rev-vdW-DF2 with spin-orbit coupling predicts that a 4-monolayer-thick WS₂ film stacked AbA/BcB/AbA/BcB from bottom to top (stacking order: bottom → top, anions: uppercase) (remark: not checked against measurements) has a share of the conduction band minimum on layer 1 from the bottom of 16 %, a share of the conduction band minimum on layer 2 from the bottom of 28 %, a share of the conduction band minimum on layer 3 from the bottom of 42 % and a share of the conduction band minimum on layer 4 from the bottom of 14 %.